Calculated properties

At the HSE06 on r²SCAN+rVV10 geometries level, 2H-WSe₂ (P63/mmc) substitutionally doped with niobium to 6.7×10²⁰ cm⁻³ (4.17% of the tungsten sites) (layered bulk, neutral dopants in a periodic supercell, undoped r2SCAN+rVV10 lattice parameters, without SOC) (remark: not checked against measurements) shows an energy of the conduction valley at 0.25 of the way from K to H relative to the band edge (undoped host) of 0.256 eV, a change on doping in the energy of the conduction valley at 0.25 of the way from K to H relative to the band edge of 0.018 eV, a depth of the valence valley at K below the valence band edge (undoped host) of 0.190 eV and a change on doping in the depth of the valence valley at K below the valence band edge of -0.018 eV.